Au (Fm-3m), Zn on Au's site
functional: r2SCAN + defect scattering theory
remark: spin-orbit coupling would change it
residual resistivity in the dilute limit: 0.733 μΩ cm per at.%

RuAl (Pm-3m), Ar on Al's site
functional: RPBE + defect scattering theory
remark: not checked against measurements; may not be converged with the cell's size
residual resistivity in the dilute limit: 1.70 μΩ cm per at.%